We ran r2SCAN on MgAgPdZn (Pmmm, No. 47) and found that its calculated band gap is 0.00 eV.
Experimentally, bulk Sc3Rh (phase not stated) has a band gap of 0 eV (a metal, no gap). When the (110) surface of Sc3Rh (Pnma) (7.8 Å film) is calculated with SG4, the calculated band gap is 0.00 eV.
When bulk TaAl (phase not stated) is measured, the band gap is 0 eV (metallic, no gap). We ran HISS on TaAl (11$\bar{2}$0) (P6$_{3}$/mmc, No. 194) (thickness t = 8.7 Å) and found that its calculated band gap is 0.00 eV.
When BaIrNiAs$_{2}$ (100) (I$\bar{4}$m2, No. 119) (thickness t = 6.0 Å) is calculated with r2SCAN, the calculated band gap is 0.00 eV.
We ran HSE06 on In$_{2}$Al$_{6}$As$_{6}$BiSb (Cm, No. 8) and found that its calculated band gap is 0.75 eV.
We ran HSE06+D3(BJ) on a 2D slab of TaPtS$_{2}$Se$_{2}$ (Cm, No. 8) (1 monolayer) and found that its calculated band gap is 0.00 eV.
We ran LDA on the (100) surface of AlB2N2P (I-4m2) (4.5 Å film) and found that its calculated band gap is 0.00 eV.
When Pd$_{2}$SeS$_{3}$ (P2$_{1}$, No. 4) is calculated with HSE06 (remark: doubtful: it relaxed to a cell whose proportions differ from the given one's by over 8%), the calculated band gap is 1.66 eV.
We ran r2SCAN on Sr$_{2}$Ca$_{2}$Mg (100) (I4/mmm, No. 139) (thickness t = 6.2 Å) and found that its calculated band gap is 0.00 eV.
We ran TM on the (10-11) surface of W6Ag (R-3) (7.8 Å film) and found that its calculated band gap is 0.00 eV.
When WAlO$_{4}$ (110) (C2/m, No. 12) (thickness t = 14.5 Å) is calculated with HSE06, the calculated band gap is 2.00 eV.
When La$_{3}$As$_{2}$S (010) (Immm, No. 71) (thickness t = 9.0 Å) is calculated with HSE06, the calculated band gap is 0.00 eV.